{"formula": "monoclinic diarsenic triselenide", "sg": "No. 14", "case": "Ta interstitial defect", "xc": "HSE06 hybrid DFT", "remark": "a lower state may be missing; spin-orbit coupling matters here, and is left out; less sure for a partly filled d or f shell; this method missed its lab check", "(+/-) defect level above the top of the valence band [eV]": 1.23, "(+/-) defect level below the bottom of the conduction band [eV]": 0.83}